Calculated properties

formula	symmetry	system	functional	remark	result
boron interfacial diffusion at the coincidence-lattice interface of Mo(110) against Ti-terminated TiN(111)	-	14:13 coincidence cell, rotation angle 0.8°, TiN strained by 0.2% and -2.7%	DFT (PBEsol)	the same calculation in r2SCAN missed its lab check; an idealized interface	activation energy including any defect formation (along [-111]) 2.22 eV; activation energy including any defect formation (along [1-12]) 2.22 eV; activation energy in the easiest direction minus the bulk's 0.98 eV; activation energy in the easiest direction minus the bulk's, plus the segregation energy -0.89 eV
tetragonal SrTiO<sub>3</sub>	I4/mcm	cobalt atom occupying a titanium lattice site (Co<sub>Ti</sub>), charge -2, spin 3/2, about Ci symmetry, nucleus: Ti with 6 O at 1.82 to 2.05 Å, 3.85 Å from the atom with the most spin, mean of 2 alike	HSE06 hybrid DFT	hardly checked against measurements for such a metal; some of the distortion may be the host's own	isotropic ⁴⁷Ti hyperfine coupling a -1.07 MHz; axial ⁴⁷Ti hyperfine coupling b (A∥ = a + 2b) -0.21 MHz
ZrO<sub>2</sub> in the amorphous state	-	reaction Zr-O + H2S → Zr-SH + H-O of one molecule with one Zr-O bond, one bond chosen for a low-lying TS, d(Zr–O) = 2.01 Å, ∠Zr–O–Zr = 99° and 151° from this bond, 6 O on the attacked Zr, 3 Zr on the leaving O	r2SCAN+rVV10	barely checked against measurements; a learned potential made the glass; other bonds change too; probably about 0.2 eV too low, to judge by coupled cluster on molecules; the search is unsure in glasses with a metal; the highest of 2 saddles; the attacked bond doesn't fully break; a higher saddle may lie on the way	transition-state energy (relative to the free gas and the empty glass) 1.15 eV
SiCO glass without hydrogen (carbon content 9 at.%, represented by Si<sub>42</sub>C<sub>10</sub>O<sub>64</sub>)	-	reaction Si-O + HBr → Si-Br + H-O of one molecule with one Si-O bond, site selected as typical, Si–O distance 1.66 Å, first shell of 3 O and 1 C for the attacked Si and 2 Si for the leaving O, Si–O–Si = 129°	PBE0-D3(BJ) on r2SCAN+rVV10 geometries	not checked against measurements; the glass is a bond-switching model	energy of the molecule beside the bond before it reacts (relative to the free gas and the empty glass) -0.44 eV
uncovered (0001) face of cobalt	-	O atom (in ClMoO2; bonded to Mo, and to Co of the surface) of the adsorbed product of the step MoO2Cl2 → MoO2Cl* + Cl*, adsorbate coverage of 1.19 per nm²	r2SCAN ΔSCF on r2SCAN+rVV10 geometries	its lab check passed, but had no case like this; the product may have lower forms	core-level O 1s binding energy (from the Fermi level, calibrated to one measured line) 530.02 eV
amorphous ternary oxide containing gallium and zinc in a mole ratio of 5 to 1	-	13 O atoms (those within 4 Å of the defect) at an O vacancy holding one H (charge +1; as H on metal; the missing O was bonded to 2 Ga and 1 Zn; nearest metals Ga at 1.8 Å, Ga at 2.2 Å, Zn at 2.4 Å, Ga at 2.9 Å and Ga at 3.1 Å)	r2SCAN meta-GGA	not checked against measurements; a learned potential made the glass; without the cell's charged background, about 0.2 eV higher per unit of positive charge	mean initial-state O 1s binding-energy shift (relative to the same atoms without the defect) 0.07 eV
InAlP2	P-4m2	Sb on Al's site	HSE06 hybrid DFT	-	highest stable charge 2 e; lowest stable charge -1 e
alpha-Al<sub>2</sub>O<sub>3</sub>	-	lanthanum–chlorine complex (La<sub>Al</sub>–Cl<sub>O</sub>), charge 0, spin 1/2, about C1 symmetry, nucleus: Al with 6 O at 1.85 to 2.11 Å, 2.95 Å from the atom with the most spin	DD-PBE0 on HSE06 geometries	this charge is never the stable one; the isotropic part lacks core polarization	isotropic ²⁷Al hyperfine coupling a 545 MHz; axial ²⁷Al hyperfine coupling b (A∥ = a + 2b) 16.5 MHz
OH-terminated m-HfO<sub>2</sub>(-111) (terminal OH: 2.3 nm⁻², bridging OH: 2.3 nm⁻²)	-	F atom (bonded to Hf of the surface; accepting an H bond from O) of reacted SiMe3F (split into C3H9Si (on O) and F (on Hf)), adsorbate coverage of 0.76 per nm²	HSE06 ΔSCF on r2SCAN+rVV10 geometries	its lab check passed, but had no case like this; other products may be lower	core-level F 1s binding energy (from the vacuum level of the adsorbate-free surface, calibrated to one measured line) 689.15 eV
the second intermediate in the aqueous cleavage of the Si-N bond of Si(NHSiH3)F2-NHSiH3 (a cluster model of silicon nitride) by HO2⁻ (keeping its O-O bond)	-	3 further explicit waters, etchant at 1 mol/L, associative path; at this point: adduct	B3LYP-D4/C-PCM	-	Si-N distance (bond to the leaving group) 1.951 Å; Si-O distance (new bond) 1.692 Å; angle between the new bond and the bond to the leaving group 91 degrees
bare CoSi<sub>2</sub>(111) slab whose topmost trilayer is Si–Co–Si	-	C atom (bonded to 3 H and C; one of 3 alike) of intact adsorbed tBuOH, adsorbate coverage of 0.91 per nm²	PBEsol ΔSCF on r2SCAN+rVV10 geometries	not checked against measurements; the hole is probably overscreened in this small cell	core-level C 1s binding-energy shift (relative to C bonded to 3 H and C in gaseous tBuOH, after adding the adsorbate-free surface's work function) -0.20 eV
As dangling bond (backed by one Al, one Ga and one In) near the interface of Al<sub>2</sub>O<sub>3</sub> on As-terminated In<sub>0.5</sub>Ga<sub>0.5</sub>As(001)	-	1.1 Å into the In0.5Ga0.5As from interface 1, the upper As-terminated (001) face of In0.5Ga0.5As against Al2O3, total charge 0, reaction: among the atoms of As• + NH3, a step that breaks As-As and N-H and forms As-H and As-N	HISS + transition-state theory with a kT/h prefactor	one path at one site in one model; a more direct path may be much lower; an end point may not be fully relaxed; not checked against measurements	log10 of the zero-point-corrected forward rate per second (at 125 °C) -1.2; log10 of the zero-point-corrected forward rate per second (at 400 °C) 4.8; log10 of the zero-point-corrected reverse rate per second (at 125 °C) 6.7; log10 of the zero-point-corrected reverse rate per second (at 400 °C) 9.5
ordered Hf<sub>0.5</sub>Zr<sub>0.5</sub>O<sub>2</sub>	Pc	hydrogen–tungsten complex (H<sub>i</sub>–W<sub>Hf</sub>), polar orthorhombic phase, Hf and Zr in alternate (001) planes, charge 0, C1 symmetry, local vibrational mode: the 3rd highest of 3	RPBE at r2SCAN's lattice	-	harmonic wavenumber 1165 cm-1
the gas-phase ion-pair formation e⁻ + HfF3(NMe2) → HfF3⁻ + NMe2⁺ (rearranged) + e⁻	-	-	CCSD(T)//ωB97X-D3(BJ)	not checked against measurements	thermochemical threshold energy at 0 K 8.57 eV
uncovered (110) face of molybdenum	-	band of the symmetric Mo-N stretch of N bonded to two C and two Mo (mixed with the motion of the slab's own bonds; one mode per cell) at the reacting site after the step SiMe3(NMe2) → SiMe3* + NMe2*, slab model with a cell area of 1.1 nm²	r2SCAN+rVV10	the product may have lower forms	mean length of the stretching bonds 2.214 Å; Cartesian force constant between the bond's two atoms (along the bond) 5.2 eV/Å²; share of the named motion in the band 42 %
amorphous ternary oxide containing gallium and zinc in a mole ratio of 1 to 5	-	Zn atom (bonded to 4 O; 3.28 Å from the defect) at an O vacancy with one H 2.3 Å away (charge -1; as H on metal; the missing O was bonded to 2 Ga and 1 Zn; the metals nearest to the vacant site are Ga at 1.6 Å, Ga at 1.8 Å, Zn at 2.5 Å, Zn at 2.9 Å and Zn at 3.3 Å)	LAK on r2SCAN geometries	such values missed their lab check; a learned potential made the glass; metals trap two of the electrons, and in HSE06 such forms are almost never as stable as charge +1	quadrupole coupling C_Q of ⁶⁷Zn 24.2 MHz
w-InN	-	boron atom occupying an indium lattice site (B<sub>In</sub>), q = +1 (1 unpaired electron), B off its site, free-carrier scattering excluded, directional average	HSE06 (partly with r2SCAN force constants) + T-matrix and Boltzmann transport	the same calculation in r2SCAN missed its lab check on dopants that give free carriers; the defect's scattering is probably a little low; leaves out scattering by the defect's spin or reorientation; from a small supercell, whose images affect the defect strongly	lattice thermal conductivity at 300 K (1e17 defects/cm³) 132 W/(m K); lattice thermal conductivity at 300 K (1e18 defects/cm³) 128 W/(m K); lattice thermal conductivity at 300 K (1e19 defects/cm³) 102 W/(m K); lattice thermal conductivity at 300 K (1e20 defects/cm³) 50.1 W/(m K); lattice thermal conductivity at 300 K (1e21 defects/cm³) 16.6 W/(m K)
ordered In<sub>0.75</sub>Al<sub>0.25</sub>As	P-43m	rhenium atom occupying an indium lattice site (Re<sub>In</sub>), alloy with ordered site occupancies	HSE06 hybrid DFT	-	lowest stable charge 0.00 e
HfB<sub>2</sub>	P6/mmm	vacancy-assisted beryllium migration, occupying the Hf lattice site, associated with a missing Hf atom	r2SCAN meta-GGA	-	Bader charge of Be (in the lowest state) 1.61 e; magnetic moment of Be (in the lowest state) 0 μB; relaxation volume (in the lowest state) -4.6 Å³; shortest Be-B distance (in the lowest state) 1.93 Å
amorphous In-Ga oxide (In:Ga = 1:5)	-	Ga atom (bonded to 4 O; 2.91 Å from the defect) at interstitial H (charge -1; as H on metal; nearest metals Ga at 1.5 Å, In at 2.5 Å, Ga at 2.8 Å, Ga at 2.9 Å and Ga at 3.2 Å)	r2SCAN meta-GGA	such values missed their lab check; a learned potential made the glass; usually not the lowest form at this charge	quadrupole coupling C_Q of ⁷¹Ga 20.0 MHz; field-gradient asymmetry η 0.23
uncovered (0001) face of ruthenium	-	C atom (bonded to O and 3 C; one of 4 alike) of intact adsorbed Hf(OtBu)4, adsorbate coverage of 0.63 per nm²	PBEsol ΔSCF on r2SCAN+rVV10 geometries	its lab check passed, but had no case like this	core-level C 1s binding energy (from the Fermi level, calibrated to one measured line) 286.50 eV
amorphous ternary oxide containing indium and zinc in a mole ratio of 2 to 1	-	Zn atom (bonded to 4 O at 1.93 to 2.08 Å), undefected host, quenched structure no. 6	r2SCAN meta-GGA	such values missed their lab check; a learned potential made the glass	quadrupole coupling C_Q of ⁶⁷Zn -22.0 MHz; field-gradient asymmetry η 0.21
the reaction Ni(EtCp)2* → Ni(cyclo[C(CHCH3)CHCHCHCH])(EtCp)* + H* on Ni/Si-terminated NiSi(111) precovered with 3.9 CH3 per nm²	-	1.54 nm² cell	RPBE//rev-vdW-DF2	the reactant is unbound in this method, so this means little	activation barrier from the adsorbed reactant 0.85 eV
amorphous In-Ga-Zn oxide (In:Ga:Zn = 2:1:1)	-	mean spectrum of 64 random O atoms, defect-free, 1 eV broadening, energy scale calibrated to ZnO's measured peak	r2SCAN with half a core hole	such values missed their lab check; a learned potential made the glass	onset of the O K-edge absorption (where the cross-section reaches 0.25 Mb) 531.69 eV; centroid of the O K-edge absorption (over 528 to 548 eV) 538.66 eV; peak energy of the O K-edge absorption (1st of 2 peaks) 534.5 eV; peak energy of the O K-edge absorption (2nd of 2 peaks) 538.1 eV